Within DFT (r2SCAN), a Ga atom (bonded to 4 O; 3.23 Å from the defect) at an O vacancy (charge +2; the missing O was bonded to 2 Ga and 2 Zn; nearest metals Ga at 2.2 Å, Zn at 2.4 Å, Ga at 2.4 Å, Zn at 2.7 Å and Zn at 2.8 Å) in amorphous Ga-Zn oxide (Ga:Zn = 2:1) (remark: not checked against measurements; a learned potential made the glass; without the cell's charged background, about 0.2 eV higher per unit of positive charge; with the core hole its sign may differ) is found to have an initial-state Ga 1s binding-energy shift (relative to its element's mean in the defect-free film) of 0.03 eV and an initial-state Ga 1s binding-energy shift (relative to the same atom without the defect) of 0.35 eV.